Computed values

Calculations on SnSi9 in R3m with MACE-MPA-0 (machine-learned potential) yield a volume of 21.8 Å³ per atom.
Calculations on Ge3Si in No. 12 (+3% uniaxial strain along [001], other dimensions held) with MACE-MPA-0 (machine-learned potential) (remark: without LO-TO splitting) yield a highest zone-center phonon of 389 cm⁻¹.
Calculations on BaMo2As2 in No. 139 with optB88-vdW yield a lowest optical phonon at the zone centre (negative if imaginary) of 84.90 cm⁻¹.
With PBE+D3(BJ), we obtain for W2In2PGe in No. 38 a density of 10.22 g/cm³, a mean distance to the nearest neighbour of 2.594 Å, a lattice constant a of 3.076 Å, a lattice constant b of 3.298 Å, a lattice constant c of 22.45 Å and a mean distance from the Ge site to its 5 nearest neighbours of 2.655 Å.
With PBE+D3(BJ), we obtain for In2PI in No. 160 (at 0.5 GPa) a change in volume of -2.243 %.
With PET-OMAD-S (machine-learned potential), we obtain for Li2AlGa2As in No. 156 (remark: without LO-TO splitting) a highest zone-center phonon of 342 cm⁻¹.
With r²SCAN, we obtain for VTa in No. 164 a density of 11.90 g/cm³, a mean distance to the nearest neighbour of 2.626 Å, a lattice constant a of 2.912 Å, a lattice constant c of 8.812 Å and a mean distance from the V site to its 12 nearest neighbours of 2.769 Å.
With GGA-PBEsol, we obtain for TaNb3Se8 in P2/m (+1.5% uniaxial strain along [100]) a density of states within about 0.4 eV of the Fermi level of 0.639 states/eV per atom.